Computed values

When diffusion of the interstitial B along the coincidence interface of tetragonal MoSi2(110) with Si-terminated 3C-SiC(111) (4:9 lattice match, 0.1° rotation, strains of -2% and -2.3% in SiC) is calculated with RPBE (remark: the same calculation in r2SCAN missed its lab check; an idealized interface), the migration energy along [1̄11] is 1.65 eV, the in-plane hopping barrier perpendicular to [1̄11] is 1.81 eV, the excess migration barrier over bulk for the easiest direction is -0.15 eV and the migration barrier in the easiest direction minus the bulk's, plus the segregation energy is -1.55 eV.
When Y migration by the vacancy mechanism in CoSi2 in Fm-3m (on Co's site, paired with a vacancy of Co) is calculated with optB86b-vdW on r2SCAN geometries (remark: not checked against measurements; activation energies built on it missed their lab check), the 3D migration barrier is 2.62 eV and the maximum saddle-point energy of the dopant-moving jumps, with the lowest dopant–vacancy pair as zero is 2.67 eV.
We ran RPBE on r2SCAN geometries on Sb diffusion via vacancies in WSi₂ (tungsten silicide) in No. 139 (occupying the Si lattice site, associated with a missing Si atom) (remark: not checked against measurements; activation energies built on it missed their lab check) and found that its E_m in the (001) plane is 0.98 eV, its upper limit on the migration energy for diffusion in all three dimensions is 1.77 eV and its maximum saddle-point energy of the dopant-moving jumps, with the lowest dopant–vacancy pair as zero is 0.85 eV.
We ran DFT (PBEsol) on diffusion of the interstitial C along the coincidence interface of NiAl(110) with O-terminated α-quartz SiO2(0001) (15:8 lattice match, 30° rotation, strains of 2.9% and 0.8% in SiO₂) (remark: the same calculation in r2SCAN missed its lab check; an idealized interface; some host atoms leave their sites in the lowest form) and found that its migration energy along [001] is 1.33 eV, its migration energy along [11̄0] is 1.33 eV, its excess migration barrier over bulk for the easiest direction is 0.91 eV and its migration barrier in the easiest direction minus the bulk's, plus the segregation energy is -1.19 eV.
When In migration by the interstitial mechanism in Ti2N in P42/mnm is calculated with optB86b-vdW on r2SCAN geometries (remark: not checked against measurements; a lower, disordered structure isn't counted), the migration energy along [001] is 0.28 eV, the 3D migration barrier is 2.13 eV and the transition-state solution energy of In, highest saddle, vs. elemental bulk In is 6.65 eV.
When Mg diffusion via vacancies in NbSi₂ (niobium disilicide) in No. 180 (occupying the Si lattice site, associated with a missing Si atom) is calculated with optB86b-vdW on r2SCAN geometries (remark: not checked against measurements; activation energies built on it missed their lab check), the migration energy along [001] is 0.87 eV, the upper limit on the migration energy for diffusion in all three dimensions is 1.29 eV and the maximum saddle-point energy of the dopant-moving jumps, with the lowest dopant–vacancy pair as zero is 0.38 eV.
We ran DFT (r2SCAN) on diffusion of the pair of substitutional Ru and a vacancy on Al sites along the Σ5 (310)[001] symmetric tilt grain boundary in CsCl-type IrAl (remark: not checked against measurements; a path might leave an antisite behind; not relaxed in its magnetic state) and found that its migration energy along [13̄0] is 4.93 eV, its excess migration barrier over bulk for the easiest direction is -2.80 eV and its migration barrier in the easiest direction minus the bulk's, plus the segregation energy is -3.72 eV.
When interstitial S (Sᵢ) diffusion in A-type lanthanum sesquioxide (path: the lowest for long-range travel within one plane, charge +2) is calculated with DFT (r2SCAN) (remark: not checked against measurements), the diffusion energy barrier is 1.35 eV.
When interstitial Ge (Geᵢ) diffusion in Ni₂Si (dinickel silicide) in No. 62 (lattice parameters b < a < c) is calculated with PBEsol on r2SCAN geometries (remark: not checked against measurements), the migration energy along [010] is 1.21 eV, the 3D migration barrier is 1.39 eV, the transition-state solution energy of Ge, highest saddle, vs. elemental bulk Ge is 5.27 eV, the energy of the true interstitial relative to the lowest-energy configuration, in which it occupies a host site is 0.41 eV and the diffusion barrier between interstitial sites, excluding paths that rest on a host atom's site is 0.79 eV.
We ran DFT (r2SCAN) on diffusion of the interstitial O along the coincidence interface of C54 TiSi2(001) with N-terminated wurtzite AlN(000-1) (matched at 4:9 surface cells, rotated by 0.1°, AlN strained by 2.5% and 1.9%, with a the shortest axis and c the longest) (remark: this method missed its lab check; an idealized interface) and found that its migration energy along [110] is 1.55 eV, its in-plane hopping barrier perpendicular to [110] is 1.55 eV, its excess migration barrier over bulk for the easiest direction is 1.09 eV and its migration barrier in the easiest direction minus the bulk's, plus the segregation energy is -1.79 eV.
When interstitial Cr (Crᵢ) diffusion in TiB₂ (titanium diboride) in No. 191 is calculated with DFT (r2SCAN) (remark: not checked against measurements), the E_m in the (001) plane is 0.65 eV and the 3D migration barrier is 2.18 eV.
We ran DFT (PBEsol) on Nb migration by the vacancy mechanism in Au in Fm-3m (path: the lowest for long-range travel, on Au's site, paired with a vacancy of Au) and found that its diffusion energy barrier is 1.74 eV.
When Hf diffusion via vacancies in MoSi₂ (moly disilicide) in No. 139 (occupying the Mo lattice site, associated with a missing Mo atom) is calculated with DFT (r2SCAN) (remark: not checked against measurements; an upper bound; activation energies built on it missed their lab check), the E_m in the (001) plane is 6.16 eV, the upper limit on the migration energy for diffusion in all three dimensions is 8.72 eV and the maximum saddle-point energy of the dopant-moving jumps, with the lowest dopant–vacancy pair as zero is 4.15 eV.
We ran DFT (r2SCAN) on Zn diffusion via vacancies in WC (tungsten monocarbide) in No. 187 (occupying the C lattice site, associated with a missing C atom) (remark: not checked against measurements; activation energies built on it missed their lab check) and found that its E_m in the (001) plane is 3.13 eV, its upper limit on the migration energy for diffusion in all three dimensions is 5.74 eV and its maximum saddle-point energy of the dopant-moving jumps, with the lowest dopant–vacancy pair as zero is 1.12 eV.
When interstitial Ta (Taᵢ) diffusion in CNTi₂ in No. 141 (ordered alloy) is calculated with optB86b-vdW on r2SCAN geometries (remark: not checked against measurements), the migration energy along [100] is 2.15 eV, the upper limit on the migration energy for diffusion in all three dimensions is 2.90 eV and the transition-state solution energy of Ta, highest saddle, vs. elemental bulk Ta is 10.89 eV.
When diffusion of the pair of substitutional F and a vacancy on N sites along the Σ5 (310)[001] symmetric tilt grain boundary in rock-salt TiN is calculated with DFT (r2SCAN) (remark: not checked against measurements), the migration energy along [001] is 2.95 eV, the migration energy along [13̄0] is 2.70 eV, the excess migration barrier over bulk for the easiest direction is -0.23 eV and the migration barrier in the easiest direction minus the bulk's, plus the segregation energy is -2.12 eV.
When Ta-vacancy-assisted migration of Ta-site Pt in θ-tantalum(III) nitride (path: the lowest for long-range travel within one plane) is calculated with RPBE (remark: not checked against measurements), the diffusion energy barrier is 3.25 eV, the migration volume (positive if pressure raises the barrier) is 3.1 Å³, the dE_m/dε for in-plane biaxial strain, (001) plane (ε > 0 in tension) is -164 meV/%, the smallest signed change in migration barrier per unit tensile strain over all orientations, uniaxial stress along [100] is -94 meV/% and the upper limit over orientations of the slope of hopping barrier versus tensile strain, uniaxial loading along [100] is 15 meV/%.
When diffusion of the Cu self-interstitial along the Σ5 (310)[001] symmetric tilt grain boundary in θ-CuAl2 is calculated with DFT (PBEsol) (remark: not checked against measurements), the migration energy along [001] is 1.13 eV, the migration energy along [13̄0] is 1.76 eV, the excess migration barrier over bulk for the easiest direction is 0.44 eV and the migration barrier in the easiest direction minus the bulk's, plus the segregation energy is -0.57 eV.